Computed values

LDA predicts that a neutral Se-site vacancy (V_Se) (site 2 of 3) in Hf2TaSe3Te3 (space group P3m1) (simulation box of 36 atoms) has an electronic DOS in a window of about ±0.4 eV centered on the Fermi energy of 0.493 states/eV per atom. r2SCAN predicts that Zr substituting for Ti (site 3 of 4) in Ti4Nb3VN8 (space group Cm) (1 in 12) has an electronic DOS in a window of about ±0.4 eV centered on the Fermi energy of 0.422 states/eV per atom. GFN1-xTB (tight binding) predicts that TiW2NbSe8 (space group P-6m2) (remark: doubtful: it relaxed to a cell whose proportions differ from the given one's by over 8%) has an electronic DOS in a window of about ±0.4 eV centered on the Fermi energy of 0.549 states/eV per atom. MS0 predicts that Au6AgIn3 (space group P21/m) has an electronic DOS in a window of about ±0.4 eV centered on the Fermi energy of 0.294 states/eV per atom. r2SCAN gives TaSiTe (space group P4/nmm) an electronic DOS in a window of about ±0.4 eV centered on the Fermi energy of 0.405 states/eV per atom. MS-PBEl predicts that a neutral Sc-on-Y antisite in YSc2Pd4In (space group R-3m) (32-atom cell) has an electronic DOS in a window of about ±0.4 eV centered on the Fermi energy of 0.569 states/eV per atom. PBEsol gives Hf3Nb3B4 (space group Amm2) an electronic DOS in a window of about ±0.4 eV centered on the Fermi energy of 0.605 states/eV per atom and a mixing energy relative to Nb3B2 and Hf3B2 in the P4/mbm structure of -10.32 meV/atom. HSE06 gives Ta2WMn (space group Fm-3m) an electronic DOS in a window of about ±0.4 eV centered on the Fermi energy of 0.617 states/eV per atom, a Hill shear modulus of 101.5 GPa, an isotropic Young's modulus in the Voigt–Reuss–Hill (VRH) scheme of 268.0 GPa, a stiffness matrix element C11 of 443.0 GPa, a stiffness matrix element C12 of 151.6 GPa and a stiffness matrix element C44 of 79.37 GPa. HSE06 predicts that Mn substituting for Sc in LaScAl2 (space group Fm-3m) (1 in 8) has an electronic DOS in a window of about ±0.4 eV centered on the Fermi energy of 0.356 states/eV per atom, a near-EF spin polarization of 2.89 %, a total magnetization of the cell of 4.67 μ_B and a largest local spin magnetic moment μ_spin of 4.651 μ_B. r2SCAN gives a Sn substitutional on Mg (Sn_Mg) in Mg4Pd3In (space group P4/mmm) (1/16 substitution) an electronic DOS in a window of about ±0.4 eV centered on the Fermi energy of 0.320 states/eV per atom. TM predicts that a Cd substitutional on Mn (Cd_Mn) in CrMn2Si (space group Fm-3m) (1/16 substitution) has an electronic DOS in a window of about ±0.4 eV centered on the Fermi energy of 0.763 states/eV per atom. LDA gives a Cd substitutional on Al (Cd_Al) (4-fold site) in LaAl (space group Cmcm) (dopant: Cd, 6.25%) an electronic DOS in a window of about ±0.4 eV centered on the Fermi energy of 0.711 states/eV per atom.